K2AgNiBr6 (space group R-3, rhombohedral), (10-10)-oriented surface, 6.3 Å slab by DFT (r2SCAN) → electron affinity (EA) 6.1 eV
copper(II) tantalate (space group P-1, triclinic), (100)-oriented surface, 3.6 Å slab by DFT (r2SCAN) (remark: not the ground state) → electron affinity (EA) 5.2 eV
Rb2LiAlH6 (space group Fm-3m, cubic), (110)-oriented surface, 8.4 Å slab by HISS → electron affinity (EA) 1.9 eV
ZrSn2PtSe8 (space group C2, monoclinic), atomically thin sheet, 1 ML by BEEF-vdW → electron affinity (EA) 5.3 eV
SrO4Cl2 (space group Ccce, orthorhombic), atomically thin sheet, 1 ML by vdW-DF3-opt2 → electron affinity (EA) 1.9 eV
SrMnZrN3, thin film exposing the (110) face, thickness ≈ 9 Å, indices referred to the ordered cell, Pb substituted for the outermost Sr by DFT-PBEsol (remark: doubtful) → electron affinity (EA) 3.3 eV
Pb4SnSTe4 (space group Cm), (010) surface, 9.1 Å film by vdW-DF3-opt2 → electron affinity (EA) 4.1 eV
InAl5As6 (space group C2, monoclinic), (100)-oriented surface, 6.1 Å slab by DFT-PBEsol → electron affinity (EA) 4.9 eV
WMoS3Te (space group Pm, monoclinic), atomically thin sheet, 1 ML by DFT (LDA) (remark: doubtful) → electron affinity (EA) 3.8 eV
WSTe, neutral W vacancy (12-fold site) in a sheet, 36-atom cell by MS0 → electron affinity (EA) 4.6 eV
Mg2CdSe3 (space group Cc), (010) surface, 6.3 Å film by DFT (LDA) → electron affinity (EA) 3.9 eV
GaAlSeS (space group P3m1, trigonal), atomically thin sheet, 2 ML by DFT (r2SCAN) (remark: doubtful) → electron affinity (EA) 3.3 eV
RbMgSb (space group P4/nmm, tetragonal), (100)-oriented surface, 12.1 Å slab by DFT-PBEsol → electron affinity (EA) 2.7 eV
GaAl3P3As, thin film exposing the (11-20) face, around 10 Å in thickness, indices relative to the ordered structure's axes by hybrid DFT (HSE06) → electron affinity (EA) 3.7 eV
BNbO4 (space group F-43m), (110) surface, 5.4 Å film by DFT (LDA) → electron affinity (EA) 5.0 eV
Hf2CN4 (space group P-3m1), (11-20) surface, 5.3 Å film by DFT (r2SCAN) → electron affinity (EA) 3.1 eV
YInSe3 (space group P2_1/m, monoclinic), (010)-oriented surface, 4.1 Å slab by hybrid DFT (HSE06) → electron affinity (EA) 3.8 eV
In2GaAs3 (space group C222_1, orthorhombic), (110)-oriented surface, 17.0 Å slab by DFT-PBEsol → electron affinity (EA) 4.0 eV
Sn2GeSi (space group I-42d), (110) surface, 4.3 Å film, hydrogen-capped by MS1 → electron affinity (EA) 3.0 eV
Cd2HgSeTe2 (space group Cmc2_1, orthorhombic), (010)-oriented surface, 3.9 Å slab by DFT (r2SCAN) → electron affinity (EA) 3.8 eV
TlI3 (space group Pnma), (001) surface, 19.1 Å film by WC → electron affinity (EA) 4.2 eV
Y2NiAs2 (space group P63/mmc), (11-20) surface, 8.1 Å film by DFT-PBEsol → electron affinity (EA) 3.7 eV
ZnPS3 (space group P-1, triclinic), atomically thin sheet, 1 ML by r²SCAN+D3(BJ) → electron affinity (EA) 3.2 eV
SrV2O6 (space group C2/m), (110) surface, 6.7 Å film by SCAN+rVV10 (remark: doubtful: the cells may differ in a second way, such as a distortion that only some of them made, so their differences needn't come from the stated change) → electron affinity (EA) 4.1 eV